Relaxed structures from a DFT study of Cu on Zn's site at the Se core of the 30° Shockley partial in ZnSe (F-43m)

They can include metastable forms and reference structures, such as a clean host or a free molecule. Learned potentials proposed many of the starting structures, and made any amorphous part.

The defect in the dipole's cell (CuSe288Zn287, net moment 1 μB), relaxed in r2SCAN:
576
Lattice="21.4935 -19.6491 0.9503 20.2659 19.6491 -1.1305 0 0 16.0278" pbc="T T T"
Se 11.008 9.385 -0.513
Zn 27.24 10.248 -0.549
Se 27.236 12.668 -0.524
Se 15.706 6.127 -0.357
Zn 24.963 6.97 -0.42
Se 17.992 9.393 -0.375
Se 24.939 9.405 -0.447
Zn 13.33 10.189 -0.425
Zn 20.305 10.213 -0.382
Se 13.35 12.666 -0.431
Se 20.306 12.664 -0.367
Zn 15.681 13.468 -0.367
Zn 22.624 13.498 -0.41
Zn 22.732 3.685 -0.261
Se 22.672 6.129 -0.349
Zn 18.015 6.936 -0.335
Se 22.648 15.941 -0.347
Zn 18.065 16.765 -0.288
Se 20.449 2.855 -0.229
Se 25.245 -0.43 -0.061
Zn 13.682 0.383 -0.073
Zn 20.609 0.407 -0.074
Zn 27.488 0.461 -0.089
Se 11.444 -0.408 0.044
Se 23.114 -3.688 0.102
Zn 18.438 -2.86 0.079
Zn 25.422 -2.889 0.132
Se 30.198 -3.628 0.238
Zn 11.513 -2.819 0.22
Se 27.863 -6.954 0.269
Zn 30.182 -6.133 0.339
Zn 9.3 -6.199 0.454
Se 9.283 -3.804 0.456
Se 37.22 -3.715 0.65
Zn 32.55 -2.913 0.571
Zn 4.707 -2.851 0.71
Se 32.766 -0.415 0.841
Se 39.672 -0.422 0.785
Zn 37.402 0.424 0.841
Se 4.767 -0.413 0.861
Zn 2.519 0.42 0.932
Se 37.585 2.872 1.048
Zn 5.162 3.625 1.249
Zn 33.087 3.796 1.189
Se 33.073 6.21 1.25
Zn 30.739 0.668 1.395
Se 30.758 3.032 1.444
Zn 28.417 7.023 1.442
Se 28.413 9.441 1.442
Zn 7.531 6.885 1.456
Zn 26.077 13.497 1.492
Se 9.936 2.758 1.552
Se 12.202 6.11 1.573
Se 26.138 6.152 1.58
Zn 14.512 6.921 1.634
Se 14.504 9.391 1.586
Se 21.468 9.394 1.619
Zn 16.823 10.199 1.626
Zn 23.774 10.224 1.564
Se 16.835 12.661 1.636
Se 23.765 12.662 1.582
Zn 19.158 13.482 1.642
Zn 12.203 3.622 1.65
Zn 26.165 3.721 1.661
Se 19.196 6.127 1.674
Zn 21.497 6.948 1.653
Se 19.194 15.937 1.706
Zn 21.523 16.776 1.669
Se 16.969 2.861 1.752
Se 23.905 2.853 1.751
Zn 19.263 3.675 1.762
Se 21.783 -0.422 1.946
Se 28.709 -0.411 1.94
Zn 17.143 0.412 1.929
Zn 24.062 0.41 1.925
Se 14.872 -0.41 1.959
Cu 10.307 0.351 2.037
Se 24.27 -16.775 2.123
Zn 19.65 -15.94 2.131
Se 19.619 -3.678 2.094
Zn 14.964 -2.85 2.12
Zn 21.922 -2.874 2.091
Se 8.161 -0.545 2.14
Se 19.707 -13.488 2.205
Zn 22.037 -12.676 2.203
Se 22.045 -10.217 2.219
Zn 17.414 -9.38 2.237
Se 24.355 -6.955 2.206
Se 17.377 -6.937 2.21
Zn 19.685 -6.129 2.178
Se 12.688 -3.688 2.219
Se 26.636 -3.682 2.157
Zn 28.956 -2.899 2.199
Se 26.68 -13.54 2.27
Zn 15.126 -12.628 2.276
Se 15.101 -10.195 2.302
Zn 24.372 -9.423 2.253
Zn 26.674 -6.16 2.257
Zn 12.739 -6.115 2.295
Se 29.023 -10.27 2.351
Zn 10.469 -9.417 2.436
Zn 31.338 -9.444 2.426
Se 10.459 -7.002 2.445
Se 31.349 -6.952 2.362
Zn 33.684 -6.177 2.518
Zn 8.127 -2.905 2.458
Se 33.727 -3.695 2.577
Se 5.808 -3.73 2.689
Zn 36.081 -2.898 2.658
Se 36.229 -0.429 2.833
Zn 40.833 0.426 2.801
Se 1.338 -0.416 2.916
Zn 6.071 0.33 2.914
Zn 33.987 0.466 2.868
Zn 36.482 3.726 3.064
Se 34.155 2.891 3.172
Se 6.336 2.804 3.256
Zn 31.917 7.023 3.271
Se 29.598 6.231 3.433
Zn 8.725 3.542 3.478
Zn 29.559 3.825 3.463
Se 8.69 6.059 3.479
Se 11.009 9.387 3.494
Zn 27.241 10.251 3.456
Se 27.234 12.673 3.479
Se 15.706 6.126 3.649
Zn 11.004 6.896 3.555
Zn 24.962 6.972 3.587
Se 17.993 9.393 3.632
Se 24.94 9.407 3.56
Zn 13.331 10.191 3.581
Zn 20.306 10.214 3.624
Se 13.351 12.667 3.577
Se 20.307 12.664 3.639
Zn 15.682 13.469 3.64
Zn 22.625 13.498 3.594
Se 13.462 2.85 3.684
Se 27.34 2.885 3.67
Zn 15.758 3.662 3.735
Zn 22.731 3.686 3.746
Se 22.672 6.13 3.659
Zn 18.015 6.935 3.671
Se 22.648 15.942 3.657
Zn 18.067 16.766 3.72
Se 20.447 2.854 3.778
Se 25.247 -0.429 3.946
Zn 13.661 0.394 3.938
Zn 20.602 0.407 3.934
Zn 27.49 0.462 3.918
Se 11.418 -0.435 4.005
Se 18.317 -0.411 3.95
Se 20.778 -16.771 4.127
Zn 23.126 -15.954 4.126
Se 16.142 -3.674 4.132
Se 23.115 -3.687 4.109
Zn 18.436 -2.859 4.088
Zn 25.424 -2.888 4.139
Se 23.184 -13.492 4.204
Zn 18.572 -12.659 4.215
Se 18.567 -10.21 4.237
Zn 20.886 -9.401 4.22
Se 20.859 -6.946 4.186
Zn 16.205 -6.115 4.214
Zn 23.173 -6.148 4.199
Se 30.198 -3.629 4.245
Zn 11.517 -2.845 4.222
Se 16.249 -13.48 4.268
Zn 25.528 -12.713 4.263
Se 25.537 -10.237 4.262
Zn 13.94 -9.372 4.314
Zn 27.865 -9.441 4.339
Se 27.863 -6.955 4.275
Se 13.904 -6.939 4.297
Zn 30.182 -6.134 4.345
Se 11.633 -10.205 4.433
Zn 9.289 -6.172 4.445
Se 9.265 -3.769 4.438
Zn 32.549 -2.913 4.578
Se 37.222 -3.714 4.658
Zn 4.705 -2.847 4.71
Se 32.765 -0.416 4.85
Se 39.678 -0.421 4.8
Se 4.764 -0.409 4.856
Zn 2.518 0.424 4.915
Zn 37.406 0.423 4.851
Se 37.586 2.872 5.055
Zn 5.164 3.631 5.236
Zn 33.087 3.796 5.196
Se 33.074 6.21 5.256
Zn 30.739 0.669 5.407
Zn 28.418 7.029 5.449
Se 28.412 9.45 5.449
Se 30.758 3.033 5.451
Zn 7.528 6.892 5.457
Zn 26.076 13.495 5.496
Se 9.946 2.807 5.564
Se 12.203 6.115 5.58
Se 26.139 6.156 5.587
Zn 14.517 6.923 5.64
Se 14.505 9.392 5.593
Se 21.468 9.395 5.626
Zn 16.825 10.2 5.632
Zn 23.774 10.225 5.57
Se 16.838 12.662 5.643
Se 23.765 12.663 5.588
Zn 19.161 13.484 5.648
Zn 12.248 3.639 5.657
Zn 26.165 3.724 5.667
Se 19.195 6.126 5.682
Zn 21.496 6.948 5.66
Se 19.201 15.94 5.714
Zn 21.53 16.78 5.674
Se 16.965 2.86 5.759
Se 23.905 2.854 5.758
Zn 19.261 3.673 5.769
Se 28.708 -0.411 5.947
Zn 17.13 0.41 5.938
Zn 24.062 0.411 5.931
Se 8.041 -0.562 5.951
Se 14.851 -0.409 5.971
Se 21.783 -0.422 5.951
Zn 10.225 0.359 5.974
Se 24.272 -16.772 6.125
Zn 19.652 -15.941 6.138
Se 19.62 -3.679 6.1
Zn 14.962 -2.851 6.13
Zn 21.923 -2.874 6.097
Se 19.708 -13.489 6.212
Zn 22.038 -12.677 6.209
Se 22.046 -10.217 6.225
Zn 17.416 -9.381 6.244
Se 24.355 -6.954 6.211
Se 17.378 -6.938 6.216
Zn 19.686 -6.129 6.185
Se 12.679 -3.688 6.235
Se 26.636 -3.682 6.164
Zn 28.957 -2.9 6.206
Se 26.679 -13.536 6.272
Zn 15.127 -12.628 6.283
Se 15.102 -10.195 6.308
Zn 24.372 -9.422 6.256
Zn 26.675 -6.16 6.263
Zn 12.733 -6.118 6.306
Se 29.023 -10.266 6.358
Zn 10.46 -9.386 6.445
Zn 31.339 -9.443 6.432
Se 31.35 -6.951 6.369
Se 10.438 -6.965 6.455
Zn 33.685 -6.177 6.525
Zn 8.112 -2.876 6.452
Se 33.728 -3.694 6.584
Se 5.807 -3.731 6.689
Zn 36.083 -2.898 6.665
Se 36.23 -0.43 6.841
Zn 40.854 0.424 6.812
Se 1.367 -0.411 6.925
Zn 6.083 0.384 6.902
Zn 33.988 0.466 6.874
Zn 36.483 3.726 7.071
Se 34.156 2.891 7.178
Se 6.331 2.835 7.264
Zn 31.916 7.028 7.274
Se 29.598 6.233 7.439
Zn 8.71 3.57 7.506
Zn 29.559 3.827 7.47
Se 8.69 6.071 7.485
Se 11.01 9.388 7.502
Zn 27.242 10.257 7.464
Se 27.229 12.682 7.489
Zn 11.009 6.9 7.567
Zn 24.963 6.975 7.594
Se 17.993 9.393 7.639
Se 24.941 9.411 7.567
Zn 13.333 10.191 7.588
Zn 20.306 10.215 7.632
Se 13.352 12.667 7.583
Se 20.31 12.667 7.646
Zn 15.684 13.469 7.647
Zn 22.628 13.501 7.602
Se 13.464 2.852 7.702
Se 27.34 2.887 7.676
Zn 15.767 3.663 7.746
Se 15.705 6.125 7.657
Se 22.672 6.131 7.665
Zn 18.015 6.935 7.679
Se 22.654 15.947 7.665
Zn 18.07 16.766 7.727
Se 20.447 2.854 7.784
Zn 22.731 3.686 7.753
Zn 20.602 0.407 7.938
Zn 27.49 0.463 7.924
Se 11.383 -0.428 8.03
Se 18.317 -0.413 7.951
Se 25.248 -0.429 7.952
Zn 13.657 0.401 7.957
Se 20.782 -16.772 8.133
Zn 23.129 -15.955 8.128
Se 16.142 -3.676 8.137
Se 23.116 -3.688 8.115
Zn 18.437 -2.861 8.094
Zn 25.424 -2.888 8.145
Se 23.184 -13.493 8.211
Zn 18.573 -12.66 8.222
Se 18.569 -10.211 8.243
Zn 20.887 -9.401 8.227
Se 20.86 -6.946 8.192
Zn 16.206 -6.119 8.219
Zn 23.175 -6.148 8.205
Zn 11.502 -2.863 8.234
Se 16.25 -13.481 8.274
Zn 25.525 -12.705 8.263
Se 25.536 -10.232 8.267
Zn 13.941 -9.374 8.32
Zn 27.865 -9.439 8.347
Se 27.863 -6.953 8.282
Se 13.905 -6.941 8.303
Se 30.199 -3.628 8.252
Se 11.631 -10.199 8.431
Zn 30.182 -6.133 8.353
Zn 9.27 -6.129 8.465
Se 9.225 -3.709 8.462
Zn 32.55 -2.913 8.585
Se 37.225 -3.714 8.665
Zn 4.718 -2.867 8.717
Se 4.827 -0.417 8.846
Se 39.683 -0.422 8.803
Se 32.765 -0.416 8.856
Zn 2.56 0.423 8.925
Zn 37.41 0.424 8.857
Se 37.589 2.872 9.062
Zn 5.153 3.662 9.246
Zn 33.087 3.797 9.202
Se 33.074 6.211 9.258
Zn 30.739 0.67 9.409
Se 30.758 3.034 9.456
Zn 7.529 6.894 9.473
Zn 28.418 7.029 9.455
Se 28.412 9.45 9.455
Zn 26.076 13.493 9.512
Se 9.928 2.811 9.571
Se 12.199 6.11 9.591
Se 26.139 6.156 9.593
Zn 14.515 6.92 9.65
Se 14.504 9.389 9.6
Se 21.467 9.395 9.633
Zn 16.824 10.199 9.64
Zn 23.774 10.225 9.579
Se 16.838 12.662 9.65
Se 23.764 12.664 9.598
Zn 12.244 3.634 9.68
Zn 26.166 3.724 9.674
Se 19.195 6.126 9.689
Zn 21.497 6.948 9.667
Zn 19.162 13.485 9.655
Se 19.203 15.941 9.721
Zn 21.533 16.782 9.684
Se 16.967 2.859 9.769
Se 23.906 2.854 9.764
Zn 19.263 3.674 9.777
Zn 17.134 0.409 9.938
Zn 24.064 0.411 9.937
Se 14.852 -0.411 9.97
Se 21.785 -0.423 9.954
Se 28.709 -0.41 9.953
Zn 10.149 0.368 9.979
Se 24.277 -16.772 10.13
Zn 19.655 -15.942 10.144
Se 19.622 -3.68 10.105
Zn 14.96 -2.856 10.132
Zn 21.924 -2.875 10.103
Se 19.709 -13.489 10.219
Zn 22.039 -12.677 10.216
Se 22.046 -10.217 10.232
Zn 17.416 -9.383 10.25
Se 24.355 -6.954 10.219
Se 17.379 -6.94 10.221
Zn 19.687 -6.13 10.191
Se 12.675 -3.686 10.238
Se 26.637 -3.681 10.171
Zn 28.957 -2.898 10.213
Se 26.676 -13.515 10.276
Zn 15.128 -12.63 10.288
Se 15.103 -10.197 10.313
Zn 24.372 -9.421 10.264
Zn 26.674 -6.159 10.27
Zn 12.733 -6.118 10.31
Se 29.024 -10.265 10.366
Zn 10.46 -9.387 10.443
Zn 31.34 -9.442 10.441
Se 10.437 -6.965 10.449
Se 31.35 -6.951 10.376
Zn 33.685 -6.177 10.532
Zn 8.103 -2.882 10.505
Se 33.729 -3.694 10.591
Se 5.803 -3.732 10.707
Zn 36.083 -2.898 10.672
Se 8.149 -0.545 10.848
Se 36.23 -0.429 10.846
Zn 40.863 0.422 10.812
Se 1.38 -0.409 10.923
Zn 5.997 0.413 10.875
Zn 33.988 0.466 10.88
Zn 36.484 3.725 11.077
Se 34.157 2.892 11.184
Se 6.304 2.853 11.263
Zn 31.917 7.023 11.277
Se 29.597 6.231 11.445
Zn 8.694 3.549 11.537
Zn 29.558 3.825 11.476
Se 8.686 6.059 11.495
Se 11.008 9.384 11.509
Zn 27.241 10.25 11.473
Se 27.233 12.672 11.499
Zn 11.003 6.895 11.581
Zn 24.963 6.972 11.601
Se 17.992 9.393 11.646
Se 24.939 9.407 11.574
Zn 13.331 10.189 11.596
Zn 20.305 10.214 11.639
Se 13.351 12.665 11.59
Zn 22.626 13.501 11.612
Se 13.466 2.847 11.712
Se 27.339 2.886 11.682
Se 15.705 6.125 11.665
Se 22.672 6.13 11.672
Zn 18.015 6.936 11.686
Se 20.308 12.666 11.654
Zn 15.683 13.469 11.654
Se 22.652 15.946 11.675
Zn 18.07 16.766 11.733
Se 20.449 2.854 11.791
Zn 15.766 3.664 11.756
Zn 22.732 3.686 11.76
Zn 20.607 0.406 11.941
Zn 27.49 0.462 11.931
Se 11.43 -0.428 12.038
Se 18.323 -0.413 11.95
Se 25.247 -0.429 11.959
Zn 13.687 0.391 11.98
Se 20.784 -16.773 12.14
Zn 23.13 -15.956 12.139
Se 16.144 -3.678 12.137
Se 23.116 -3.688 12.122
Zn 18.438 -2.861 12.098
Se 23.185 -13.494 12.218
Zn 18.573 -12.66 12.229
Zn 20.887 -9.402 12.235
Se 20.859 -6.947 12.2
Zn 16.206 -6.12 12.223
Zn 23.174 -6.149 12.213
Zn 25.424 -2.888 12.153
Se 16.25 -13.481 12.281
Zn 25.524 -12.702 12.277
Se 18.568 -10.211 12.25
Se 25.535 -10.23 12.276
Zn 13.941 -9.375 12.324
Se 27.863 -6.952 12.289
Se 13.905 -6.943 12.304
Se 30.198 -3.628 12.259
Zn 11.509 -2.857 12.255
Se 11.632 -10.205 12.429
Zn 27.865 -9.438 12.355
Zn 30.182 -6.132 12.36
Zn 9.29 -6.175 12.485
Se 9.256 -3.772 12.486
Zn 32.55 -2.912 12.592
Se 37.224 -3.714 12.671
Zn 4.713 -2.852 12.735
Se 39.685 -0.421 12.803
Se 4.791 -0.406 12.866
Se 32.764 -0.415 12.862
Zn 37.411 0.424 12.86
Zn 2.533 0.422 12.952
Se 37.589 2.872 13.069
Zn 33.087 3.796 13.207
Zn 5.146 3.657 13.268
Se 33.072 6.21 13.264
Zn 30.738 0.668 13.419
Se 30.758 3.033 13.463
Zn 7.528 6.893 13.481
Zn 28.417 7.023 13.463
Se 28.413 9.442 13.462
Zn 26.074 13.485 13.518
Se 9.922 2.779 13.583
Se 12.195 6.101 13.598
Se 26.138 6.153 13.6
Se 14.502 9.386 13.607
Se 21.466 9.393 13.64
Zn 16.821 10.197 13.647
Zn 23.773 10.222 13.585
Se 23.761 12.659 13.605
Zn 12.232 3.618 13.691
Zn 26.165 3.721 13.681
Se 19.196 6.127 13.695
Zn 14.509 6.915 13.658
Zn 21.497 6.948 13.674
Se 16.835 12.659 13.657
Zn 19.158 13.482 13.663
Se 19.197 15.938 13.728
Zn 21.527 16.778 13.693
Se 16.972 2.862 13.775
Se 23.905 2.852 13.772
Zn 19.266 3.676 13.783
Zn 17.16 0.413 13.946
Zn 24.062 0.409 13.944
Se 14.892 -0.415 13.976
Se 21.783 -0.422 13.962
Se 28.707 -0.411 13.961
Zn 10.204 0.327 14.031
Se 24.268 -16.772 14.143
Se 19.62 -3.679 14.112
Zn 14.968 -2.858 14.139
Zn 21.922 -2.874 14.11
Zn 19.655 -15.942 14.151
Se 19.709 -13.489 14.226
Zn 22.039 -12.678 14.224
Se 22.046 -10.218 14.24
Se 24.355 -6.955 14.228
Se 17.377 -6.938 14.228
Zn 19.685 -6.129 14.197
Se 12.69 -3.693 14.247
Se 26.636 -3.682 14.179
Zn 28.956 -2.9 14.22
Se 26.674 -13.518 14.287
Zn 15.126 -12.629 14.295
Se 15.101 -10.196 14.32
Zn 17.415 -9.381 14.256
Zn 24.372 -9.423 14.275
Zn 26.674 -6.16 14.278
Zn 12.74 -6.12 14.317
Se 29.023 -10.265 14.372
Zn 31.339 -9.442 14.448
Se 31.35 -6.951 14.383
Zn 10.468 -9.416 14.452
Se 10.457 -7 14.462
Zn 33.685 -6.177 14.539
Zn 8.12 -2.947 14.512
Se 33.728 -3.694 14.597
Se 5.8 -3.742 14.713
Zn 36.082 -2.897 14.678
Se 8.121 -0.589 14.798
Se 36.229 -0.429 14.849
Zn 40.845 0.424 14.822
Se 1.355 -0.414 14.939
Zn 5.965 0.4 14.903
Zn 33.988 0.467 14.886
Zn 36.482 3.727 15.083
Se 34.155 2.893 15.191
Se 6.319 2.838 15.268
Zn 31.919 7.016 15.287
Zn 29.558 3.823 15.483
Se 8.686 6.058 15.496
Se 29.597 6.228 15.453
Zn 8.727 3.541 15.571
Zn 11.001 6.894 15.587
Se 13.469 2.847 15.715
Se 27.339 2.884 15.69
Zn 15.761 3.665 15.759
Se 18.326 -0.411 15.968
Se 20.779 -16.772 16.149
Zn 23.127 -15.955 16.151
Se 23.184 -13.494 16.227
Zn 18.572 -12.658 16.235
Zn 20.885 -9.401 16.241
Se 20.857 -6.946 16.207
Zn 16.207 -6.117 16.233
Zn 23.173 -6.148 16.22
Se 16.147 -3.676 16.15
Se 16.248 -13.48 16.288
Zn 25.528 -12.711 16.293
Se 18.566 -10.209 16.257
Se 25.536 -10.236 16.286
Zn 13.941 -9.376 16.333
Se 13.908 -6.944 16.315
Se 11.636 -10.214 16.444
Zn 27.865 -9.441 16.363
